DFT results

formula; theory; remark; result
a-Si₀.₇₃Y₀.₂₇O₀.₇₈₂N₀.₇₂₂; r2SCAN+rVV10; a learned potential made the glass; "constant-volume specific heat (harmonic approximation, 500 K) 0.752 kJ/(kg K); constant-volume specific heat (harmonic approximation, 600 K) 0.797 kJ/(kg K)"
amorphous W₇₆Si₂₄ alloy; r2SCAN meta-GGA; a learned potential made the glass; "constant-volume specific heat (harmonic approximation, 500 K) 0.165 kJ/(kg K); constant-volume specific heat (harmonic approximation, 600 K) 0.167 kJ/(kg K)"
a-Ge₁₂Si₂₁Te₃₈Se₂₉; r2SCAN+rVV10; a learned potential made the glass; "constant-volume specific heat (harmonic approximation, 100 K) 0.191 kJ/(kg K); constant-volume specific heat (harmonic approximation, 150 K) 0.227 kJ/(kg K); constant-volume specific heat (harmonic approximation, 200 K) 0.248 kJ/(kg K); constant-volume specific heat (harmonic approximation, 250 K) 0.260 kJ/(kg K); constant-volume specific heat (harmonic approximation, 300 K) 0.268 kJ/(kg K); constant-volume specific heat (harmonic approximation, 400 K) 0.277 kJ/(kg K)"
amorphous Si oxynitride with 35% N; r2SCAN+rVV10; a learned potential made the glass; "constant-volume specific heat (harmonic approximation, 100 K) 0.213 kJ/(kg K); constant-volume specific heat (harmonic approximation, 150 K) 0.365 kJ/(kg K); constant-volume specific heat (harmonic approximation, 200 K) 0.499 kJ/(kg K); constant-volume specific heat (harmonic approximation, 250 K) 0.614 kJ/(kg K); constant-volume specific heat (harmonic approximation, 300 K) 0.713 kJ/(kg K); constant-volume specific heat (harmonic approximation, 400 K) 0.863 kJ/(kg K)"
a-B₀.₅Si₀.₅O₁.₃₈₄N₀.₂₄₄; r2SCAN+rVV10; "a learned potential made the glass; the cells have voids"; "constant-volume specific heat (harmonic approximation, 100 K) 0.282 kJ/(kg K); constant-volume specific heat (harmonic approximation, 150 K) 0.435 kJ/(kg K); constant-volume specific heat (harmonic approximation, 200 K) 0.571 kJ/(kg K); constant-volume specific heat (harmonic approximation, 250 K) 0.690 kJ/(kg K); constant-volume specific heat (harmonic approximation, 300 K) 0.793 kJ/(kg K); constant-volume specific heat (harmonic approximation, 400 K) 0.958 kJ/(kg K)"
a-Al₄₂.₈₆N₁₄.₂₉O₄₂.₈₆ (at.%); r2SCAN+rVV10; a learned potential made the glass; "constant-volume specific heat (harmonic approximation, 500 K) 1.01 kJ/(kg K); constant-volume specific heat (harmonic approximation, 600 K) 1.07 kJ/(kg K)"
a-(SnO₂)₀.₃₉₆(ZrO₂)₀.₂₈₆(MgO)₀.₂₂(Ga₂O₃)₀.₀₉₉; r2SCAN+rVV10; a learned potential made the glass; "constant-volume specific heat (harmonic approximation, 100 K) 0.180 kJ/(kg K); constant-volume specific heat (harmonic approximation, 150 K) 0.279 kJ/(kg K); constant-volume specific heat (harmonic approximation, 200 K) 0.357 kJ/(kg K); constant-volume specific heat (harmonic approximation, 250 K) 0.415 kJ/(kg K); constant-volume specific heat (harmonic approximation, 300 K) 0.457 kJ/(kg K); constant-volume specific heat (harmonic approximation, 400 K) 0.511 kJ/(kg K)"
a-Si₀.₉Al₀.₁O₀.₁₃₄N₁.₂₁; r2SCAN+rVV10; a learned potential made the glass; "constant-volume specific heat (harmonic approximation, 500 K) 0.959 kJ/(kg K); constant-volume specific heat (harmonic approximation, 600 K) 1.03 kJ/(kg K)"